Calculations on a C atom (in C2H5S; bonded to 2 H, C and S) of reacted EtSH (split into C2H5S (on Zr) and H (on O)) on clean (001)-oriented monoclinic ZrO2 surface (coverage 0.93 × 10¹⁴ cm⁻²) with HSE06 ΔSCF on r2SCAN+rVV10 geometries (remark: its lab check passed, but had no case like this; the surface is metastable, as it has a lower form; other products may be lower) yield an E_B(C 1s) (adsorbate-free surface E_vac = 0, calibrated to one experimental line) of 290.34 eV.

With hybrid DFT (HSE06), we obtain for Al(i) in Te-I (chemical potentials referenced to the elemental phases) (remark: an unsure finite-size correction; a lower state may be missing; not checked against measurements) a midgap formation energy of 0.70 eV, an E_f(q = +3, E_F = E_VBM) of 0.05 eV and an E_f(q = -1, E_F = E_VBM) of 1.37 eV.

Calculations on an N atom (bonded to 2 C and Hf, and to Hf of the surface) of intact adsorbed HfCp(NMe2)3 on a-HfO2 (6.7 OH/nm²) (coverage 0.84 × 10¹⁴ cm⁻²) with HSE06 ΔSCF on r2SCAN+rVV10 geometries (remark: not checked against measurements; one small patch, and a learned potential made the glass; at best metastable, as a reacted form is lower; a bond of the surface opens) yield a N 1s CLS referenced to N bonded to 2 C and Hf in free CpHf(NMe2)3, average of 3 like atoms of -0.01 eV.

With HSE06 on r2SCAN geometries, we obtain for an O atom (bonded to 4 Zn; 2.82 Å from the defect) at an O vacancy holding one H (charge -1; as H on metal; the missing O was bonded to 2 Ga and 2 Zn; nearest metals Ga at 1.7 Å, Zn at 2.1 Å, Ga at 2.3 Å, Zn at 2.4 Å and Zn at 2.8 Å) in amorphous Ga-Zn oxide (Ga:Zn = 1:1) (remark: such values missed their lab check; a learned potential made the glass; it may ionize in a larger cell; metals trap two of the electrons) a ¹⁷O quadrupole coupling constant (C_Q) of -0.84 MHz.

With r2SCAN with semicore states, we obtain for an In atom (bonded to 6 O at 2.09 to 2.33 Å) in amorphous oxide of In and Zn in the atomic ratio 5:1 (sample 6, generated by quenching, no defect introduced) (remark: such values missed their lab check, which had only other elements; a learned potential made the glass; the sign means little, as η is near 1) a ¹¹⁵In quadrupole coupling C_Q (eQV_zz/h) of 202 MHz.

Calculations on an O atom (in C5CrO5; bonded to C) of the adsorbed product of the step Cr(CO)6 → Cr(CO)5* + CO on silanol-terminated SiO2 (α-cristobalite, (101) face) with 4.9 single ≡Si–OH sites per nm² (coverage 0.61 × 10¹⁴ cm⁻²) with r2SCAN ΔSCF on r2SCAN+rVV10 geometries (remark: not checked against measurements; the product may have lower forms) yield an O 1s XPS chemical shift referenced to the O atom bonded to C in the free Cr(CO)6 molecule of -1.66 eV, a ΔBE_initial(O 1s) vs. O bonded to C in Cr(CO)6(g) of -1.13 eV and an O 1s core-level shift minus its initial-state part, relative to O bonded to C in gas-phase Cr(CO)6 of -0.53 eV.

With DFT (r2SCAN), we obtain for Ge_Ga-H complex near the a-HfO2/a-InGaZnO4 interface (d_int = 2.9 Å (in a-InGaZnO4, from interface #1)) (remark: one site in one model; shallow levels aren't counted) an only stable charge state within the gap of amorphous InGaZnO4 of 2 e.

With HSE06-D3(BJ)//r2SCAN+rVV10 with a ωB97M-V cluster correction, we obtain for the etch step (*Si)GeCl3 + *Si-Cl → *Si-*Si + GeCl4(g), where the two that stay were already bonded before the step (GeCl4 leaving, with a neighbour's Cl; once the site has reacted with 2 HCl) on (2×1)-reconstructed Si0.5Ge0.5(100) surface with each dimer atom terminated by one chlorine atom (initial coordination shell of the reacting Ge: 3 Cl at 2.15, 2.15 and 2.15 Å plus 1 Si at 2.43 Å, scissile bond 2.43 Å, supercell area 1.22 nm²) (remark: r2SCAN+rVV10 missed its lab check on barriers; includes the strain of a crowded layer; one random arrangement of the alloy) an activation energy E_a of 2.16 eV and an overall reaction barrier, taken as the greatest climb from any state to a later one on the energy profile including desorption of 2.16 eV.

Calculations on the Li(i)–Au(Si) complex in diamond cubic Si (total spin moment of 2 μB in the 0 charge state and 1 μB in the -1 charge state) with HISS (remark: the spin is unsure) yield a ΔQ in the one-dimensional configuration coordinate diagram (0/-1) of 1.78 amu^½ Å and a largest atom displacement on changing charge state, 0/-1 of 0.09 Å.

Calculations on a zinc adatom on molybdenum (211) with r2SCAN+rVV10 (remark: the program warned about an electronic state; the slab's magnetism may be an artefact) yield a minimum adatom–Mo distance at the TS of the lowest-barrier hop of 2.62 Å, a transition-state height above the clean surface's topmost atom, for the lowest-barrier hop of 1.40 Å, a Bader charge at the saddle point of the lowest-barrier hop of -0.11 e and an absolute Hirshfeld spin moment of the adatom at the saddle point of the easiest hop of 0.03 μ_B.

With r2SCAN on r2SCAN+rVV10 geometries, we obtain for a Hf atom (bonded to 4 Cl, and to 2 O of the surface) of intact adsorbed HfCl4 on bare wurtzite ZnO(10-10) (coverage 0.75 per nm²) (remark: less sure, as electrons probably drifted into a level that the hole pulls down) a final-state Bader charge of Hf, including the core-hole charge of 2.47 e and a Bader electrons gained by the adsorbate upon core-hole creation (overestimates the charge transfer) of 0.53.

Calculations on the reaction Ru(Me-amd)2(CO)2* → Ru(CH3NC(CH3)NCH2)(Me-amd)(CO)2* + H* on Ru(10-15) precovered with 5.9 NH per nm² (1.69 nm² cell, Me-amd: N,N'-dimethylacetamidinate) with r2SCAN+rVV10//rev-vdW-DF2 (remark: the same calculation in rev-vdW-DF2 missed its lab check on clean surfaces' barriers; the layer rearranges into a higher form than its reference, and a lower one may exist; the search may have missed a lower arrangement of the layer) yield an activation energy from the adsorbed reactant of 0.80 eV, an energy of the activated complex relative to the reactant in the gas phase of -2.80 eV and a transition-state destabilization relative to the clean surface, both energies referenced to the gas (positive = less stable) of 2.82 eV.

Calculations on a free-standing 1.75 nm thick (100) film of CoSi (P2_13, #198) (32 atomic planes, top and bottom Co/Si-terminated and truncated 0.87 Å above the next Co/Si plane, ordered H adatoms on the top face at a coverage of 5.2 nm⁻², 300 K, in-plane transport along the better-conducting <100> axis) with PBEsol on rescaled r2SCAN geometries (remark: not checked against measurements; functionals differ widely on its moments) yield a ballistic Landauer conductance per unit width at μ − E_F = -0.2 eV of 5.96 G₀/nm, a ballistic Landauer conductance per unit width at μ − E_F = -0.1 eV of 4.61 G₀/nm, a ballistic Landauer conductance per unit width at μ − E_F = +0.1 eV of 4.44 G₀/nm and a ballistic Landauer conductance per unit width at μ − E_F = +0.2 eV of 4.71 G₀/nm.

Calculations on the gas-phase protolysis Ru(acac)3 + HCl → Ru(acac)2Cl + Hacac (Hacac: acetylacetone (enol), acac: acetylacetonate) with PBE0-D3(BJ)//ωB97X-D3(BJ) (remark: the same calculation in ωB97M-V missed its lab check on transition metals' reaction enthalpies) yield a heat of reaction ΔH at 298 K of 65.8 kJ mol⁻¹.

Calculations on the bimolecular gas-phase exchange Ta(CH3)3Cl2 + GeH4 → TaH(CH3)2Cl2 + GeH3CH3 with ωB97X-D3(BJ) yield a molar reaction entropy Δ_rS at T = 298 K and p = 1 bar of 21.0 J/(mol K) and a zero-point vibrational energy contribution to the heat of reaction of 4.7 kJ mol⁻¹.

With RPBE//rev-vdW-DF2, we obtain for conversion of Rh(acac)* and O* into Rh(CH3C(O)CHC(CH2)O)* and OH* on an Rh(100) slab (acac: acetylacetonate) (remark: this method puts whole depositions too far uphill) a ΔE_r (each adsorbed species calculated separately) of -0.41 eV.

With r2SCAN molecular dynamics, we obtain for the recoil ejection of TiH from the surface of surface obtained by adding 5.6 H atoms per nm² to the bare (100) face of TiN (8.847 eV recoil of TiH as a whole along the outward surface normal, with 4 Ti-N and 1 Ti-H bonds to the surface and Ti 2.19 Å below the highest atom, 0.71 nm² cell, 0 K, single trajectory) an outward normal displacement Δz of TiH at 102.74 fs of 3.51 Å and an outward normal displacement Δz of TiH at 131.24 fs of 4.02 Å.

With ωB97X-D3(BJ), we obtain for gaseous CoCp(C2Me2)⁺ (quartet, cation of: (2-butyne)(cyclopentadienyl)cobalt) a Hirshfeld charge of the cobalt atom of 0.41 e, a sum of Hirshfeld atomic charges over the C5H5 ligand of 0.19 e, a Hirshfeld charge on the 2-butyne ligand of 0.39 e, a spin population (Hirshfeld) of the cobalt atom of 2.52, a total Hirshfeld spin population of the C5H5 fragment of 0.40 and a Hirshfeld spin population on the 2-butyne ligand of 0.08.

Calculations on the reaction Ru(Cp)* + H* → Ru* + CpH* on Al/Ru-terminated RuAl(110) with optB88-vdW//rev-vdW-DF2 (remark: this method puts whole depositions too far uphill) yield a ΔE_r (each adsorbed species calculated separately) of 1.22 eV.

With r2SCAN with semicore states, we obtain for an In atom (bonded to 6 O at 2.07 to 2.47 Å) in amorphous In-Ga oxide (In:Ga = 2:1) (defect-free, quenched sample 7) (remark: such values missed their lab check, which had only other elements; a learned potential made the glass; the sign means little, as η is near 1) a ¹¹⁵In quadrupole coupling C_Q (eQV_zz/h) of 266 MHz.

Calculations on an ordered monolayer of the aminosilane C15H36N2Si (O-H* + R-SiMe2(NMe2) → O-SiMe2R* + HNMe2, R = 11-aminoundecyl) on 4H-SiC(0001), with one OH on each top Si atom (2.44 molecules per nm², 1 per cell) with optB88-vdW on rev-vdW-DF2 geometries (remark: not checked against measurements; on the hexagonally stacked one of this polytype's two terraces) yield a monolayer formation energy per molecule from the uncoated substrate and the vapor (negative values favorable) of -1.38 eV.

With RPBE//r2SCAN+rVV10, we obtain for the etch step (*N)2Si(OH)2 + H2O(g) + H2O(g) → (*N)Si(OH)3 + *NH + H2O(g) (H2O breaking the Si-N back bond, with a second H2O as the proton's relay; once the site has reacted with 1 H2O; the site also has a dative bond to *NH2) on β-Si3N4(0001) with 6.0 × 10¹⁴ OH/cm² and 6.0 × 10¹⁴ NH/cm² (supercell cross-section 1.50 nm²) (remark: r2SCAN+rVV10 missed its lab check on barriers; a higher saddle may lie on the way; includes the relief of any strain from the step before; the saddle covers only part of the step; the surface is metastable, as it has a lower form) an activation energy E_a with respect to the adsorbed reactant state of 1.68 eV, a saddle-point energy relative to the separated-reactant asymptote of 1.17 eV and an E(TS) − E(adsorbed products) of 0.46 eV.

Calculations on the band of the antisymmetric Sn-C stretch of CH3 bonded to Sn (one mode per cell) at the reacting site after the step O-SnMe3* + H2O → O-SnMe2(OH)* + CH4 (earlier: SnMe4 binds at O-H and loses Me as CH4) on amorphous InGaZnO4 with 6.9 OH per nm² (1.2 nm² cell) with rev-vdW-DF2 (remark: such values missed their lab check in r2SCAN+rVV10; one small patch, and a learned potential made the glass; the product may have lower forms) yield a harmonic normal-mode frequency of 529 cm^-1.

Calculations on the hydrolytic breaking of the Si-Si bond by aqueous acid (H3O⁺) in silicon modeled as the cluster SiH2F-SiH3 (3 additional explicit H₂O, etchant at 1 mol L⁻¹, associative reaction path) with DLPNO-CCSD(T)/CBS//B3LYP-D4 plus ωB97M-V/SMD solvation (remark: this method missed its lab check; probably too high, as the hydronium must stay beside the bond) yield a Δ‡G at 25 °C (greatest increase from the reactants or any preceding local minimum) of 169.7 kJ mol⁻¹ and a log10(k_Eyring/s⁻¹) per bond at 25 °C with 1 mol/L etchant of -16.9.

Calculations on the etch step (*Ge)SiH(OH)2 + HF(g) + H2O(g) → *GeH + H2O(g) + SiHF(OH)2(g) (HF breaking the last Si-Ge back bond, with H2O as the proton's relay) on Ge(111), with one H on each top Ge atom (1.25 nm² cell) with HSE06-D3(BJ)//r2SCAN+rVV10 with a ωB97M-V cluster correction (remark: r2SCAN+rVV10 missed its lab check on barriers) yield an activation energy E_a with respect to the adsorbed reactant state of 1.05 eV, a saddle-point energy relative to the separated-reactant asymptote of 0.04 eV and an E(TS) − E(adsorbed products) of 1.92 eV.

With r2SCAN+rVV10, we obtain for an isolated aluminum adatom on the (111) surface of silver subjected to 3% tensile biaxial strain (remark: this method missed its lab check on metal adatoms) an adatom binding energy relative to the free atom (negative = bound) of -2.711 eV.

With rev-vdW-DF2//r2SCAN+rVV10, we obtain for the reaction Cu* + Cl* + HNMe2(g) → Cu(NMe2)* + HCl(g) at a top Cu atom (originally bonded to 3 Cl) on CuCl(110) (1.60 nm² cell) (remark: not checked against measurements; the whole slab distorted, so it may not be the real surface) a reaction energy of the ligand's uptake of 0.75 eV.

Calculations on the v(Zn)–Na(Zn) complex in zincblende ZnS (most stable configuration of each charge state) with DFT (r2SCAN) (remark: the pair may not be bound; not checked against measurements) yield an Ω_rel for q = -3 with E_F at the valence-band maximum of 4.4 Å³, a relaxation volume of the defect with charge -3, electron chemical potential at the CBM of -23.7 Å³, a (dE_f/dε_∥)_min over orientations, (001) biaxial strain, tension positive, q = -3, E_F = E_VBM of -24 meV/%, a biaxial strain coefficient of the defect formation energy ((001) plane, tensile positive), highest value over all orientations, charge state -3, Fermi energy at the valence-band edge of -4 meV/%, a strain derivative of the defect formation energy for uniaxial stress along [110] (tensile strain positive), charge state -3, E_F at the VBM, minimum over defect orientations of -17 meV/% and a max ∂E_form/∂ε for [110] uniaxial stress, tension positive, maximum taken over orientations, charge state q = -3, ε_F = VBM of 2 meV/%.

Calculations on a Zn atom (bonded to 4 O at 1.91 to 2.12 Å) (the higher in coupling of 2 such) in amorphous oxide of Ga and Zn in the atomic ratio 1:2 (sample 7, generated by quenching, no defect introduced) with LAK on r2SCAN geometries (remark: such values missed their lab check; a learned potential made the glass) yield a QCC C_Q for Zn-67 of 26.0 MHz.

Calculations on Ba(Ti) in cubic SrTiO3 (Pm-3m, #221) (chemical potentials referenced to the elemental phases) with rev-vdW-DF2 with HSE06 band edges (remark: not converged with the cell's size; not checked against measurements) yield a midgap formation energy of 8.51 eV and a most stable charge state with the Fermi level at midgap of -2 e.

Calculations on a C atom (bonded to 2 H, N and C; one of 3 alike) of intact adsorbed Hf(NEtMe)4 on pristine W(110) (coverage 0.67 × 10¹⁴ cm⁻²) with PBEsol ΔSCF on r2SCAN+rVV10 geometries (remark: not checked against measurements) yield a core-level C 1s binding-energy shift (relative to C bonded to 2 H, N and C in gaseous Hf(NEtMe)4, after adding the adsorbate-free surface's work function) of -0.34 eV.

With PBEsol on HSE06 geometries, we obtain for La on Zr's site next to Y on Hf's site in HfZrO4 (Pc) (polar orthorhombic phase, Hf and Zr in alternate (001) planes, charge -1, spin 1/2, about C1 symmetry, nucleus: O with 1 Hf at 2.06 Å, 1 O at 2.08 Å, 1 Zr at 2.13 Å and 1 La at 2.33 Å, with the most spin) (remark: this charge is never the stable one) an isotropic part of the ¹⁷O hyperfine tensor of -35.4 MHz, an anisotropic part b of the ¹⁷O hyperfine interaction (A∥ = a_iso + 2b) of -69.4 MHz, an e²qQ/h for ¹⁷O of -6.87 MHz and a spin-up minus spin-down electron count in the atom's Voronoi cell of 0.434 electrons.